DFT results

Calculations on a complex of substitutional Mg on the Al site and substitutional Si on the Al site in theta-Al2O3 (charge +1, spin 1/2, on the Al site with 4 O at a mean 1.77 Å and the Al site with 6 O at a mean 1.93 Å, about C1 symmetry, nucleus: O with 3 Al at 1.77 to 1.90 Å, 3.09 Å from the atom with the most spin) with DD-PBE0 on HSE06 geometries (remark: HSE06, which gave the structure, may spread the hole too far) yield an isotropic hyperfine interaction with the oxygen-17 nucleus of -2.98 MHz, an A_dip(¹⁷O) (A∥ = A_iso + 2A_dip) of -3.07 MHz, a ¹⁷O CQ of 2.76 MHz and a Voronoi atomic spin population ρ of 0.015 electrons.

With HSE06, we obtain for a complex of substitutional Al on the Hf site and substitutional Al on the Hf site in HfO2 (Pca2_1) (charge -1, spin 1/2, about C1 symmetry, nucleus: O with 1 Al at 2.03 Å, 2 Hf at 2.05 to 2.16 Å and 1 O at 2.23 Å, 2.23 Å from the atom with the most spin) (remark: this charge is never the stable one; the electron may be partly the host's own) an isotropic hyperfine interaction with the oxygen-17 nucleus of -62.4 MHz, an A_dip(¹⁷O) (A∥ = A_iso + 2A_dip) of -39.1 MHz, a ¹⁷O CQ of -2.62 MHz, a quadrupole asymmetry parameter of 0.49, a Voronoi atomic spin population ρ of 0.233 electrons and a site-projected net spin of s character (PAW sphere) of 0.009 electrons.

Calculations on substitutional Si on the Y site in cubic Y2O3 (Ia-3) (charge +2, spin 1/2, on the Y site with 6 O at a mean 2.28 Å, about C1 symmetry, nucleus: O with 4 Y at 2.21 to 2.37 Å, 2.67 Å from the atom with the most spin) with HSE06 yield an isotropic hyperfine interaction with the oxygen-17 nucleus of -17.0 MHz, an A_dip(¹⁷O) (A∥ = A_iso + 2A_dip) of -14.6 MHz, a ¹⁷O CQ of -1.15 MHz, a quadrupole asymmetry parameter of 0.85, a Voronoi atomic spin population ρ of 0.084 electrons and a site-projected net spin of s character (PAW sphere) of 0.003 electrons.

With r2SCAN on HSE06 geometries, we obtain for a complex of substitutional W on the In site and a Zn antisite on the Ga site in InGaZnO4 (P2/m) (Ga and Zn ordered in rows, charge 0, spin 1, on the In site with 6 O at a mean 2.19 Å, about Cs symmetry, nucleus: O with 1 W at 2.03 Å, 1 Zn at 2.05 Å and 2 In at 2.19 to 2.24 Å, 2.03 Å from the atom with the most spin, mean of 2 alike) (remark: sensitive to the k-mesh; in a test radical the isotropic part was over 25% off the all-electron value) an isotropic hyperfine interaction with the oxygen-17 nucleus of -4.98 MHz and an A_dip(¹⁷O) (A∥ = A_iso + 2A_dip) of -2.47 MHz.

Calculations on a complex of substitutional Fe on the Ga site and substitutional Si on the Ga site in β-Ga2O3 (charge +1, spin 5/2, on the Ga site with 4 O at a mean 1.84 Å and the Ga site with 6 O at a mean 2.00 Å, about Cs symmetry, nucleus: O with 2 Ga at 1.84 Å and 1 Fe at 1.96 Å, 1.96 Å from the atom with the most spin) with HSE06 yield an isotropic hyperfine interaction with the oxygen-17 nucleus of -16.3 MHz, an A_dip(¹⁷O) (A∥ = A_iso + 2A_dip) of -2.02 MHz, a ¹⁷O CQ of 5.85 MHz, a quadrupole asymmetry parameter of 0.16, a Voronoi atomic spin population ρ of 0.115 electrons and a site-projected net spin of s character (PAW sphere) of 0.010 electrons.

Calculations on Sc on Zr's site next to interstitial H in monoclinic ZrO2 (P21/c) (charge +1, spin 1/2, about C1 symmetry, nucleus: O with 3 Zr at 2.02 to 2.24 Å, 2.77 Å from the atom with the most spin) with PBEsol on HSE06 geometries (remark: a lower, rearranged state exists) yield an isotropic hyperfine interaction with the oxygen-17 nucleus of -5.75 MHz, an A_dip(¹⁷O) (A∥ = A_iso + 2A_dip) of -11.2 MHz, a ¹⁷O CQ of -0.99 MHz and a Voronoi atomic spin population ρ of 0.072 electrons.

Calculations on a complex of a Si antisite on the Hf site and a Si antisite on the Hf site in zircon-type HfSiO4 (charge -1, spin 1/2, about C1 symmetry, nucleus: O with 2 Si at 1.64 to 2.07 Å and 1 Hf at 2.18 Å, 2.07 Å from the atom with the most spin) with PBEsol on HSE06 geometries (remark: this charge is never the stable one) yield an isotropic hyperfine interaction with the oxygen-17 nucleus of -48.4 MHz, an A_dip(¹⁷O) (A∥ = A_iso + 2A_dip) of -10.3 MHz, a ¹⁷O CQ of 3.71 MHz and a Voronoi atomic spin population ρ of 0.071 electrons.

With PBEsol on HSE06 geometries, we obtain for a complex of substitutional Al on the Hf site and substitutional Ga on the Hf site in ordered Hf0.5Zr0.5O2 (Pc) (polar orthorhombic phase, Hf and Zr in alternate (001) planes, charge -1, spin 1/2, about C1 symmetry, nucleus: O with 1 Ga at 1.90 Å, 1 Zr at 2.16 Å and 1 Hf at 2.22 Å, 2.91 Å from the atom with the most spin) (remark: this charge is never the stable one) an isotropic hyperfine interaction with the oxygen-17 nucleus of -3.86 MHz, an A_dip(¹⁷O) (A∥ = A_iso + 2A_dip) of -6.11 MHz, a ¹⁷O CQ of -3.83 MHz and a Voronoi atomic spin population ρ of 0.037 electrons.

Calculations on a complex of substitutional Ag on the Zn site and substitutional Mg on the Zn site in ZnO (charge 0, spin 1/2, about C1 symmetry, nucleus: O with 4 Zn at 1.98 to 2.00 Å, 3.05 Å from the atom with the most spin) with PBEsol on HSE06 geometries yield an isotropic hyperfine interaction with the oxygen-17 nucleus of -6.04 MHz, an A_dip(¹⁷O) (A∥ = A_iso + 2A_dip) of -2.38 MHz, a ¹⁷O CQ of 0.61 MHz and a Voronoi atomic spin population ρ of 0.015 electrons.

Calculations on N on O's site next to interstitial Na in alpha-quartz SiO2 (P3221) (charge +1, spin 1/2, about C1 symmetry, nucleus: O with 2 Si at 1.60 to 1.61 Å, 2.69 Å from the atom with the most spin) with HSE06 yield an isotropic hyperfine interaction with the oxygen-17 nucleus of -2.63 MHz, an A_dip(¹⁷O) (A∥ = A_iso + 2A_dip) of -3.81 MHz, a ¹⁷O CQ of -5.32 MHz, a quadrupole asymmetry parameter of 0.15, a Voronoi atomic spin population ρ of 0.019 electrons and a p contribution to the site's PAW-sphere spin magnetisation of 0.017 electrons.

With DD-PBE0 on HSE06 geometries, we obtain for a complex of substitutional Al on the La site and H in an interstitial position in hexagonal La2O3 (charge 0, spin 1/2, about C1 symmetry, nucleus: O with 4 La at 2.33 to 2.39 Å, 2.39 Å from the atom with the most spin) (remark: this charge is never the stable one; the cell is far too small for this state) an isotropic hyperfine interaction with the oxygen-17 nucleus of -2.10 MHz, an A_dip(¹⁷O) (A∥ = A_iso + 2A_dip) of -4.02 MHz, a ¹⁷O CQ of 0.91 MHz and a Voronoi atomic spin population ρ of 0.076 electrons.

With DD-PBE0 on HSE06 geometries, we obtain for a complex of substitutional N on the O site and substitutional Sb on the Sn site in rutile SnO2 (charge +1, spin 1/2, about Cs symmetry, nucleus: O with 3 Sn at 2.06 to 2.08 Å, 2.94 Å from the atom with the most spin, mean of 2 alike) an isotropic hyperfine interaction with the oxygen-17 nucleus of -1.75 MHz, an A_dip(¹⁷O) (A∥ = A_iso + 2A_dip) of -2.43 MHz, a ¹⁷O CQ of 6.56 MHz and a Voronoi atomic spin population ρ of 0.012 electrons.